Simulation summary

## β-silicon nitride (P63/m), Ge_Si-V_N complex, charge 0, spin 1/2, on the N site with 3 Si at a mean 1.73 Å, about Cs symmetry, nucleus: N with 3 Si at 1.73 to 1.75 Å, 3.69 Å from the atom with the most spin, mean of 2 alike
hybrid DFT (HSE06) results
¹⁴N Fermi contact hyperfine constant: 8.28 MHz
dipolar hyperfine coupling T of ¹⁴N (A∥ = A_iso + 2T): 0.90 MHz
CQ(¹⁴N): -2.35 MHz
asymmetry parameter η: 0.25
atomic spin population (Voronoi partitioning): 0.017 electrons
PAW-sphere s spin population of the atom: 0.003 electrons

## sinoite (disilicon dinitride oxide), C_N-V_O complex, charge +2, spin 1/2, about C1 symmetry, nucleus: N with 3 Si at 1.71 to 1.74 Å, 2.84 Å from the atom with the most spin
r²SCAN on HSE06 geometries results
remark: in a test radical the isotropic part was over 25% off the all-electron value
¹⁴N Fermi contact hyperfine constant: 7.43 MHz
dipolar hyperfine coupling T of ¹⁴N (A∥ = A_iso + 2T): 1.93 MHz

## α-gallium nitride, Fe_i center, charge +1, spin 3/2, about C3v symmetry, nucleus: N with 4 Ga at 1.94 to 2.09 Å and 1 Fe at 2.11 Å, 2.11 Å from the atom with the most spin, mean of 3 alike
PBEsol on HSE06 geometries results
¹⁴N Fermi contact hyperfine constant: 4.35 MHz
dipolar hyperfine coupling T of ¹⁴N (A∥ = A_iso + 2T): 0.49 MHz
CQ(¹⁴N): 0.57 MHz
atomic spin population (Voronoi partitioning): 0.052 electrons

## 2H-aluminum nitride, B_Al center, charge +1, spin 1/2, about Cs symmetry, nucleus: N with 1 B at 1.53 Å and 3 Al at 1.95 to 1.99 Å, 3.18 Å from the atom with the most spin
r²SCAN on HSE06 geometries results
remark: in a test radical the isotropic part was over 25% off the all-electron value
¹⁴N Fermi contact hyperfine constant: 1.98 MHz
dipolar hyperfine coupling T of ¹⁴N (A∥ = A_iso + 2T): 1.28 MHz

## α-quartz silica, C_O-N_O complex, charge 0, spin 1/2, about C1 symmetry, nucleus: N with 1 C at 1.45 Å and 2 Si at 1.75 to 1.76 Å, part of the defect, 1.45 Å from the atom with the most spin
hybrid DFT (HSE06) results
¹⁴N Fermi contact hyperfine constant: 4.95 MHz
dipolar hyperfine coupling T of ¹⁴N (A∥ = A_iso + 2T): 9.58 MHz
CQ(¹⁴N): 3.03 MHz
asymmetry parameter η: 0.85
atomic spin population (Voronoi partitioning): 0.174 electrons
PAW-sphere s spin population of the atom: 0.004 electrons